- W(CO)6(g) + 6 HCOOH(g) → W(s) + 6 CO2(g) + 6 CO(g) + 6 H2(g): CCSD(T) with measured sublimation enthalpies ΔrH(298 K) 1.93 eV